First-principles data

DFT-r2SCAN predicts that CuAlSeS [I212121] has a shear modulus G of 35 GPa and a modulus of elasticity of 90 GPa.
DFT-r2SCAN gives AlCu5Pd4 [No. 2] a shear modulus G of 55 GPa and a modulus of elasticity of 148 GPa.
DFT-r2SCAN predicts that L21 AlCrFe2 has a shear modulus G of 82 GPa and a modulus of elasticity of 205 GPa.
r²SCAN+rVV10 predicts that AlBa3P3 [No. 64] has a shear modulus G of 21 GPa and a modulus of elasticity of 54 GPa.
DFT-r2SCAN predicts that GaAl3O6 [P-1] has a shear modulus G of 104 GPa and a modulus of elasticity of 266 GPa.
DFT-r2SCAN gives LiSbO3 [Pnna] a shear modulus G of 71 GPa and a modulus of elasticity of 177 GPa.
r²SCAN+rVV10 predicts that Al2Sr3As4 [No. 15] has a shear modulus G of 31 GPa and a modulus of elasticity of 77 GPa.
r²SCAN+U gives FeMgBr4 [No. 2] a shear modulus G of 8 GPa and a modulus of elasticity of 20 GPa.
DFT-r2SCAN gives Zn2Mn6CN [No. 123] a shear modulus G of 79 GPa and a modulus of elasticity of 194 GPa.
DFT-r2SCAN predicts that CrTiNbSe4 [Cm] has a shear modulus G of 43 GPa and a modulus of elasticity of 106 GPa.
r²SCAN+U predicts that MnAsO4 [No. 14] has a shear modulus G of 46 GPa and a modulus of elasticity of 114 GPa.
DFT-r2SCAN gives Sc6Se2S3 [No. 12] a shear modulus G of 45 GPa and a modulus of elasticity of 114 GPa.
DFT-r2SCAN predicts that double perovskite IrCaBa2O6 has a shear modulus G of 66 GPa and a modulus of elasticity of 168 GPa.
DFT-r2SCAN predicts that ordered HgSe0.25S0.75 [No. 215] has a shear modulus G of 14 GPa and a modulus of elasticity of 38 GPa.
DFT-r2SCAN gives CoTcZr2 [No. 225] a shear modulus G of 74 GPa and a modulus of elasticity of 192 GPa.
DFT-r2SCAN gives SnIn8 [No. 139] a shear modulus G of 6 GPa and a modulus of elasticity of 16 GPa.
DFT-r2SCAN gives Zr5Sn3P [P63/mcm] a shear modulus G of 77 GPa and a modulus of elasticity of 189 GPa.
DFT-r2SCAN predicts that Ni2YGe3 [No. 139] has a shear modulus G of 61 GPa and a modulus of elasticity of 158 GPa.
r²SCAN+rVV10 predicts that ordered Hg0.25Cd0.75Se [No. 215] has a shear modulus G of 14 GPa and a modulus of elasticity of 38 GPa.
DFT-r2SCAN predicts that InSc8S4 [No. 87] has a shear modulus G of 43 GPa and a modulus of elasticity of 109 GPa.
DFT-r2SCAN gives TaYC2 [No. 166] a shear modulus G of 165 GPa and a modulus of elasticity of 397 GPa.
DFT-r2SCAN gives Mo2Zr2C3 [No. 166] a shear modulus G of 132 GPa and a modulus of elasticity of 336 GPa.
DFT-r2SCAN predicts that BeZn3Te4 [No. 121] has a shear modulus G of 29 GPa and a modulus of elasticity of 73 GPa.
r²SCAN+rVV10 predicts that In2Bi2Se5 [No. 164] has a shear modulus G of 17 GPa and a modulus of elasticity of 43 GPa.